First-principles data

Q: What does ωB97M-V/C-PCM//B3LYP-D4 give for the aqueous cleavage of the Si-N bond of Si(NH2)2F-NHSiH3 (a cluster model of silicon nitride) by HF (2 further explicit waters, etchant at 1 mol/L, associative path) (remark: this method missed its lab check; the vibrations don't confirm a saddle)?
A: The Gibbs free energy of the fifth transition state (Si–N bond cleavage) relative to the separated reactants at 25 °C is -29.4 kJ mol⁻¹.